{"compound": "amorphous Ru₅₀Ta₅₀ with one Ru atom replaced by Ge", "system": "mean over sites", "method": "RPBE on r2SCAN geometries", "remark": "the same calculation in r2SCAN missed its lab check; a learned potential made the glass; only 1 site gave a value; sites were chosen for an easy hop of the host's atom", "activation energy of the vacancy hop relative to that of Ru itself (difference in barriers minus vacancy binding) [eV]": -0.37}